DFT results

We ran ωB97X-D3(BJ) on gaseous Ta(SiMe3)Cl4⁺ (doublet, rearranged, cation of: tetrachloro(trimethylsilyl)tantalum) and found that its Ta–Si distance is 3.908 Å and its minimum internuclear distance r_min(Ta–Cl) is 2.241 Å.

We ran scalar-relativistic CCSD(T) on an isolated system of one neutral boron atom and one neutral tin atom (lowest electronic state found, relative to the separated-atom limit) (remark: not checked against measurements) and found that its interaction energy at a separation of 0.9 Å is 72.39 eV, its interaction energy at a separation of 1 Å is 46.99 eV, its interaction energy at a separation of 1.1 Å is 30.85 eV, its interaction energy at a separation of 1.2 Å is 20.10 eV, its interaction energy at a separation of 1.3 Å is 12.70 eV and its interaction energy at a separation of 1.4 Å is 7.537 eV.

We ran r2SCAN on Ca on Ru's site at the I2 stacking fault on (0001) in Ru (space group P63/mmc) and found that its QTAIM charge of Ca in the site adjacent to the fault plane is 1.18 e, its shortest interatomic distance from Ca at the site adjacent to the fault plane (closest site) is 2.778 Å, its calcium Bader net charge away from the fault (bulk-like site) is 1.14 e, its shortest interatomic distance to Ca at a site far from the fault is 2.743 Å and its defect relaxation volume away from the fault, in the bulk-like region is 8.0 Å3.

We ran r2SCAN with semicore states on an O atom (bonded to 1 In, 1 Ga and 2 Zn at 1.94 to 2.20 Å) in a-InGaZnO4 (cooling rate 3 K/ps) (pristine, quenched model 2) (remark: such values missed their lab check; a learned potential made the glass) and found that its ¹⁷O quadrupole coupling C_Q (eQV_zz/h) is -1.71 MHz.

When MoHF4⁻ formation by electron attachment to gas-phase MoH2F4 with loss of a neutral hydrogen atom is calculated with CCSD(T)//ωB97X-D3(BJ) (remark: not checked against measurements), the reaction threshold energy from thermochemistry at 0 K is -1.64 eV.

We ran r2SCAN+rVV10 on Si(100)-(2×1) surface with every dimer terminated by one H per atom, loaded with 5.1 HF/nm² (1.18 nm² surface cell) (remark: a rebuilt layer, which a real surface needn't reach) and found that its nbb,broken per simulation cell is 9.

We ran harmonic transition-state theory on RPBE//rev-vdW-DF2 on the dissociation of adsorbed HCl into adsorbed Cl and H on Al/Ni-terminated NiAl(110) and found that its log10 of the forward rate constant in s⁻¹ at 200 °C is 10.0, its log10 of the forward rate constant in s⁻¹ at 300 °C is 10.4, its log10 of the forward rate constant in s⁻¹ at 400 °C is 10.7, its common logarithm of the rate constant of the back reaction in s⁻¹ per site, at 300 °C and unit coverages is 5.1 and its log10 of the probability of reaction per surface impingement from the gas at 300 °C is -3.6.

When Hacac adsorbed on Rh(211) (Hacac: acetylacetone (enol)) is calculated with RPBE//rev-vdW-DF2 (remark: the same calculation in rev-vdW-DF2 missed its lab check), the chemisorption or physisorption energy (negative if bound) is -0.49 eV and the formation energy referenced to gas-phase CH4, H2O and H2 is 5.63 eV.

When a freestanding NW (wire axis ∥ [111], D = 0.63 nm) of titanium mononitride (space group Fm-3m, No. 225) (periodic Ti12N12 cell of 24 atoms, current parallel to the wire, at 300 K) is calculated with r2SCAN (remark: not checked against measurements; magnetic here, unlike the bulk, perhaps spuriously), the ballistic conductance at E − EF = -0.2 eV is 2.00 G₀, the ballistic conductance at E − EF = -0.1 eV is 2.21 G₀, the ballistic conductance at E − EF = +0.1 eV is 2.42 G₀ and the ballistic conductance at E − EF = +0.2 eV is 1.63 G₀.

We ran scalar-relativistic MP2 on an isolated system of one neutral helium atom and one neutral lead atom (lowest electronic state found, relative to the separated-atom limit) (remark: not checked against measurements; lacks spin-orbit coupling, which matters here) and found that its interaction energy at a separation of 0.6 Å is 169.2 eV, its interaction energy at a separation of 0.7 Å is 104.3 eV, its interaction energy at a separation of 0.8 Å is 66.42 eV, its interaction energy at a separation of 0.9 Å is 42.92 eV, its interaction energy at a separation of 1 Å is 27.95 eV and its interaction energy at a separation of 1.1 Å is 18.34 eV.

We ran r2SCAN on HSE06 geometries on interstitial N in beta-Si3N4 (space group P63/m) (charge +2, spin 1/2, about Cs symmetry, nucleus: Si with 4 N at 1.68 to 1.94 Å, 2.48 Å from the atom with the most spin) and found that its Voronoi spin population of the atom is 0.032 electrons.

We ran LDA on PBEsol geometries on randomly placed H atoms on N sites in TaN (space group Fm-3m) (2.9 per 100 lattice sites, or 6% of the N sites) (remark: the perfect host distorts too) and found that its density of states at the Fermi level is 0.31 states/(eV atom).